* rock-salt neptunium monotelluride: r2SCAN+rVV10 net magnetization 0.0 μB per atom
* W2O5 (P-1): r²SCAN net magnetization 0.0 μB per atom
* Ti6Ga3N2 (P63/mcm): r²SCAN net magnetization 0.0 μB per atom
* B4Ti3W (Pmmm): r²SCAN net magnetization 0.0 μB per atom
* YSc3O (P21/c): r²SCAN net magnetization 0.0 μB per atom
* Ge9Rb4 (I4mm): r²SCAN net magnetization 0.0 μB per atom
* InPt2Sn (P-6m2): r²SCAN net magnetization 0.0 μB per atom
* D022 tantalum trialuminide: r²SCAN net magnetization 0.0 μB per atom
* LiSi2N3 (P61): r²SCAN net magnetization 0.0 μB per atom
* B12Os2ReTi8V (P2/m): GGA-PBEsol net magnetization 0.0 μB per atom
* B2C4Y (Ibam): GGA-PBEsol net magnetization 0.0 μB per atom
* BeTa2 (I4/mcm): r²SCAN net magnetization 0.0 μB per atom
* O4SnTh3 (P4/mmm): GGA-PBEsol net magnetization 0.0 μB per atom
* C6F2LiTa6 (P-4m2): r²SCAN net magnetization 0.0 μB per atom
* C2CoTh (Amm2): r²SCAN net magnetization 0.0 μB per atom
* Hf5Ti3Zr (P6_3/mcm): r²SCAN net magnetization 0.0 μB per atom
* Sc2Te3Y (P6_3/mmc): r2SCAN+rVV10 net magnetization 0.3 μB per atom
* N2SrTa (R-3m): r²SCAN net magnetization 0.0 μB per atom
* C4Ga2TiV8Zn3 (P-6m2): r²SCAN (remark: the magnetic order is undecided) net magnetization 0.0 μB per atom
* C2V2W (P6_3mc): r²SCAN net magnetization 0.0 μB per atom
* OSn2Zr6 (Fm-3m): r²SCAN (remark: the magnetic order is undecided) net magnetization 0.1 μB per atom
* IrLaOSi (P4/nmm): r²SCAN net magnetization 0.0 μB per atom
* TaW3B2 (Fmm2): r²SCAN net magnetization 0.0 μB per atom
* Th3GeO4 (R-3m): r²SCAN net magnetization 0.0 μB per atom
* Ca4PbTi3O12 (P-1): r²SCAN net magnetization 0.0 μB per atom
* AsBe5P7Zn7 (P-4m2): r²SCAN net magnetization 0.0 μB per atom
* Ca4Sn3Ge (Pmm2): GGA-PBEsol net magnetization 0.0 μB per atom
* Sc3AlO2 (P63/mmc): r²SCAN (remark: the magnetic order is undecided) net magnetization 0.1 μB per atom
* boron carbide (C2): r2SCAN+rVV10 net magnetization 0.0 μB per atom
* BaCuSi2BS7 (P31): r²SCAN net magnetization 0.0 μB per atom
* barium monogermanide (Cmcm): r²SCAN net magnetization 0.0 μB per atom
* FeSbTi (F-43m): r²SCAN net magnetization 0.3 μB per atom